Nb2VAu9 (P-3m1); PET-OMat-S (machine-learned potential); θ_D from elastic constants: 146.2 K